First-principles data

Q: What does PBEsol give for the (0 0 1) face of V₄W₅ (C2/m) (slab thickness = 19.5 Å)?
A: The density of states within about 0.2 eV of the Fermi energy is 0.804 states/eV per atom.

Q: What does vdW-DF3-opt2 give for a neutral Au-on-Bi antisite in InAu2Bi (Pmmn) (32-atom cell, from the pure elements) (remark: doubtful: it includes the strain energy of another functional's geometry)?
A: The E_f is 0.53 eV.

Task: estimate the r2SCAN result for Co4Cu3 (R-3m).
Answer: net spin moment 1.01 μB/atom

Task: estimate the HSE06 result for the (1 0 0) face of La₃Fe₂N₃P₂ (I4/mmm) (slab thickness = 5.6 Å).
Answer: calculated bandgap 0.00 eV

Q: What does SevenNet-0 (machine-learned potential) give for NiVO₄ (C2/m)?
A: The bulk modulus B is 89 GPa.

Q: What does PBEsol give for the (1 0 1) face of CaLaCo₄As₄ (P4/mmm) (slab thickness = 7.4 Å)?
A: The net spin moment is 0.00 μB/atom.

Q: What does HSE06 give for the (11-20) surface of MgYPt2Si2 (P-3m1) (4.2 Å film)?
A: The calculated bandgap is 0.00 eV.

Q: What does r2SCAN give for the (112̄0) face of Co₄PdNi (P3m1) (slab thickness = 3.8 Å)?
A: The workfunction is 4.52 eV.

Task: estimate the PBEsol result for the (1 0 0) face of La₂Pd₂In (P4/mbm) (slab thickness = 7.8 Å) (remark: doubtful).
Answer: density of states within about 0.2 eV of the Fermi energy 0.725 states/eV per atom

Task: estimate the PBEsol result for the point defect K_Eu in EuAg₅ (P6/mmm) (1 out of 6).
Answer: density of states within about 0.4 eV of the Fermi energy 1.254 states/eV per atom, spin polarization near the Fermi level 71.55 %, net spin magnetisation per cell 35.89 μB and largest single-site spin moment (m_max) 6.880 μB

Q: What does HSE06 give for the (1 0 0) face of KNaLaNbO₅ (P4/nmm) (slab thickness = 8.6 Å)?
A: The electron affinity is 0.98 eV.

Task: estimate the PBEsol result for the (112̄0) face of La₂PtAl (R3m) (slab thickness = 11.3 Å).
Answer: surface energy per unit area 1.18 J/m^2

Q: What does HSE06 give for the (101̄0) face of LaNi₂In (P6₃/mmc) (slab thickness = 11.5 Å)?
A: The workfunction is 3.28 eV.

Task: estimate the HLE16 result for InGa2Te3 (Cm).
Answer: calculated bandgap 1.32 eV

Q: What does PBEsol give for the (100) surface of Sr4Sn2Bi5 (P2/m) (16.0 Å film) (remark: doubtful)?
A: The density of states within about 0.2 eV of the Fermi energy is 0.591 states/eV per atom.

Task: estimate the PBEsol result for TiNb3CN3 (R3m).
Answer: formation enthalpy -1.24 eV atom⁻¹

Task: estimate the r2SCAN result for the point defect In_Al in Au₇Al₃ (P6₃mc) (1 out of 12).
Answer: substitution energy 0.53 eV

Task: estimate the MACE-MPA-0 (machine-learned potential) result for the neutral point defect Na_K (site 1 of 2) in K₂NaGaI₄ (P2/m) (32-atom supercell, referenced to the pure elements).
Answer: E_f 0.48 eV

Q: What does LDA give for La₄Co₂PdAuC₂ (I4/mmm) (remark: doubtful: it includes the strain energy of another functional's geometry)?
A: The mixing energy relative to La₂CoPdC and La₂CoAuC in the P4/mmm structure is -0.428 meV per atom.

Q: What does WC give for HfZr2Ti4N7 (R3m)?
A: The density of states within about 0.4 eV of the Fermi energy is 0.383 states/eV per atom.

Q: What does rev-vdW-DF2 give for GaAl₂As₃ (Pm) (remark: doubtful: it includes the strain energy of another functional's geometry)?
A: The formation enthalpy is -0.44 eV atom⁻¹.

Task: estimate the EAM (force field) result for Co₆PdPtNi (Cm).
Answer: Hill shear modulus 56.34 GPa, Hill Young's modulus E_H 153.5 GPa, highest zone-center phonon frequency of the computed cell 274.4 1/cm, mixing energy relative to Co₆Pt₂Ni and Co₆Pd₂Ni in the C2/m structure 6.005 meV per atom, ν (Hill average) 0.362 and longitudinal wave speed c_L in a polycrystal 4.860 km/s

Task: estimate the HSE06 result for AuGeP₂ (I4̄2d).
Answer: density of states within about 0.2 eV of the Fermi energy 0.415 states/eV per atom

As measured, bulk TiSi (Pnma) has a band gap of 0 eV (metallic, no gap).
Task: estimate the r2SCAN result for the (1 1 0) face of B27 titanium monosilicide (slab thickness = 9.5 Å).
Answer: calculated bandgap 0.00 eV

Task: estimate the PBEsol result for the (1 0 0) face of BaNiSnGe₂ (I4mm) (slab thickness = 4.6 Å).
Answer: density of states within about 0.2 eV of the Fermi energy 0.662 states/eV per atom

Task: estimate the PBEsol result for ScFe₄Ga (F4̄3m).
Answer: density of states within about 0.4 eV of the Fermi energy 0.843 states/eV per atom, spin polarization near the Fermi level -7.22 % and largest single-site spin moment (m_max) 1.653 μB

Task: estimate the HSE06 result for the neutral point defect Al_Zn (site 2 of 4) in Mg₃Zn₈Al (Cm) (36-atom supercell, referenced to the pure elements) (remark: doubtful: it includes the strain energy of another functional's geometry).
Answer: E_f 0.34 eV

Task: estimate the r2SCAN result for the (101̄0) face of La₄AgZn₂Al (R3̄m) (slab thickness = 7.6 Å).
Answer: surface energy per unit area 0.97 J/m^2

Q: What does PET-MAD-S 1.6 (machine-learned potential) give for the point defect S_Te (site 1 of 3) in zirconium tritelluride (ZrTe₃) (P2₁/m) (1 out of 24) (remark: doubtful: it includes the strain energy of another functional's geometry)?
A: The substitution energy is -0.64 eV.

Task: estimate the LDA result for the point defect Se_I (site 2 of 2) in InSnI₃ (Cmcm) (1 out of 18).
Answer: net spin magnetisation per cell 0.994 μB and largest single-site spin moment (m_max) 0.230 μB

Q: What does MACE-MPA-0 (machine-learned potential) give for VMnCo2 (Fm-3m)?
A: The mean atomic volume is 12.0 Å3/atom.

Task: estimate the r2SCAN+SOC result for the point defect Cu_Pd in ZrPd₂Au (I4/mmm) (1 out of 16).
Answer: density of states within about 0.4 eV of the Fermi energy 0.345 states/eV per atom